First-principles data

According to r2SCAN shifted to the HSE06 gap, the gold aluminum sulfide AuAlS$_{2}$ in P2/c has a calculated onset above band gap of 0.88 eV, an onset of direct absorption at 10 per μm of 2.92 eV, a direct absorption at 589 nm of 0.00 per μm and an efficiency of an ideal solar cell 0.5 μm thick by direct absorption of 9.6 %.